Computed values

formula & space group & system & functional & remark & result \\
\hline
In$_{2}$MgSe$_{2}$S$_{2}$ & R$\bar{3}$m & electron carriers & HSE06 with spin–orbit coupling & - & thermoelectric power at 600 K and a carrier density of 1e+18 cm⁻³ -361 uV/K; thermoelectric power at 600 K and a carrier density of 1e+19 cm⁻³ -176 uV/K; thermoelectric power at 600 K and a carrier density of 1e+20 cm⁻³ -55 uV/K \\
TbVO4 & I41/amd & holes & r2SCAN with spin–orbit coupling & - & thermoelectric power at 600 K and a carrier density of 1e+18 cm⁻³ 835 uV/K; thermoelectric power at 600 K and a carrier density of 1e+19 cm⁻³ 637 uV/K; thermoelectric power at 600 K and a carrier density of 1e+20 cm⁻³ 439 uV/K; thermoelectric power at 600 K and a carrier density of 1e+21 cm⁻³ 248 uV/K \\
Pt$_{2}$Sr$_{3}$O$_{6}$ & C2/c & mobile holes (h⁺) & r2SCAN with spin–orbit coupling & The holes are so heavy that they may hop rather than move in bands, which the calculation assumes & thermoelectric power at 600 K and a carrier density of 1e+18 cm⁻³ 763 uV/K; thermoelectric power at 600 K and a carrier density of 1e+19 cm⁻³ 565 uV/K; thermoelectric power at 600 K and a carrier density of 1e+20 cm⁻³ 366 uV/K; thermoelectric power at 600 K and a carrier density of 1e+21 cm⁻³ 169 uV/K \\
AgCaSeF & P4/nmm & electron carriers & HSE06 with spin–orbit coupling & - & thermoelectric power at 600 K and a carrier density of 1e+18 cm⁻³ -428 uV/K; thermoelectric power at 600 K and a carrier density of 1e+19 cm⁻³ -237 uV/K; thermoelectric power at 600 K and a carrier density of 1e+20 cm⁻³ -85 uV/K \\
monoclinic molybdenum(IV) telluride & - & mobile holes (h⁺) & r2SCAN with spin–orbit coupling & The undoped crystal's own electrons and holes change the coefficient by 10 μV/K or more up to 10²⁰ per cm³ at 300 K, up to 10²¹ at 600 K and up to 10²¹ at 900 K, and the second set's often at heavier doping and lower temperature too. Those values, of which some even have their sign reversed, hang on the overlap, and on giving electrons and holes the same relaxation time. r2SCAN can close a real gap. HSE06 gives these bands no gap & thermoelectric power at 600 K and a carrier density of 1e+18 cm⁻³ -12 uV/K; thermoelectric power at 600 K and a carrier density of 1e+19 cm⁻³ -11 uV/K; thermoelectric power at 600 K and a carrier density of 1e+20 cm⁻³ 3 uV/K; thermoelectric power at 600 K and a carrier density of 1e+21 cm⁻³ 79 uV/K \\
RbC$_{2}$N$_{7}$O$_{6}$ & P$\bar{1}$ & mobile holes (h⁺) & r2SCAN with spin–orbit coupling & The holes are so heavy that they may hop rather than move in bands, which the calculation assumes & thermoelectric power at 600 K and a carrier density of 1e+18 cm⁻³ 754 uV/K; thermoelectric power at 600 K and a carrier density of 1e+19 cm⁻³ 555 uV/K; thermoelectric power at 600 K and a carrier density of 1e+20 cm⁻³ 356 uV/K; thermoelectric power at 600 K and a carrier density of 1e+21 cm⁻³ 151 uV/K \\
caesium beryllium phosphate & Pnma & mobile holes (h⁺) & HSE06 with spin–orbit coupling & - & thermoelectric power at 600 K and a carrier density of 1e+18 cm⁻³ 711 uV/K; thermoelectric power at 600 K and a carrier density of 1e+19 cm⁻³ 513 uV/K; thermoelectric power at 600 K and a carrier density of 1e+20 cm⁻³ 314 uV/K; thermoelectric power at 600 K and a carrier density of 1e+21 cm⁻³ 122 uV/K \\
K$_{2}$LiN$_{3}$H$_{6}$ & P4$_{2}$/m & electron carriers & HSE06 with spin–orbit coupling & - & thermoelectric power at 600 K and a carrier density of 1e+18 cm⁻³ -501 uV/K; thermoelectric power at 600 K and a carrier density of 1e+19 cm⁻³ -306 uV/K; thermoelectric power at 600 K and a carrier density of 1e+20 cm⁻³ -131 uV/K \\